With SevenNet-0 (machine-learned potential), we obtain for Au3NbTe4 (space group Ima2) a frequency of the highest optical mode at Γ in the computed cell of 180.9 cm-1 and an energy per atom referenced to the P-43m atomic arrangement of 98.88 meV atom⁻¹.
With SevenNet-0 (machine-learned potential), we obtain for NbPtAg3Pd (space group No. 12) a Hill-averaged shear modulus G_H of 33.60 GPa, an E_VRH of 93.55 GPa, a frequency of the highest optical mode at Γ in the computed cell of 194.8 cm-1, an energy per atom referenced to the Pm atomic arrangement of 4.583 meV atom⁻¹, a Poisson's ratio (Hill) of 0.392 and an aggregate compressional wave velocity V_P of 4.007 km s⁻¹.
With HISS, we obtain for C2H7ClN4O4Se (space group P-1) a calculated direct gap E_g,dir of 4.455 eV.
Calculations on Cs3RbCl4 (space group Im-3m) with SCAN yield an average volume per atom of 34.0 A^3/atom.